Q: What does transition-state theory on rev-vdW-DF2//r²SCAN+rVV10 (no better than guessing on published processes) give for the initial uptake of MoOF4 after the inhibitor acetylacetone (enol) (100 Pa; a full layer wherever it stays) on bare Mo(110) versus amorphous SiO2 with 4.1 OH per nm² (precursor at 10 Pa) (remark: this method missed its lab check on sticking probabilities; first steps on ideal surfaces, not a film's selectivity; one patch of a glass that a learned potential made; the limits are for a further step that takes 1 s or no time; the slab has a lower form; this approach missed its lab check on selectivity; uptake on Mo(110) is rough)?
A: The lower limit of log10 of the uptake rate on Mo(110) over that on SiO2 (250 °C) is -12.9, the lower limit of log10 of the uptake rate on Mo(110) over that on SiO2 (400 °C) is -12.9, the lower limit of log10 of the uptake rate on Mo(110) over that on SiO2 (550 °C) is -12.8, the upper limit of log10 of the uptake rate on Mo(110) over that on SiO2 (250 °C) is -6.6, the upper limit of log10 of the uptake rate on Mo(110) over that on SiO2 (400 °C) is -5.0 and the upper limit of log10 of the uptake rate on Mo(110) over that on SiO2 (550 °C) is -4.0.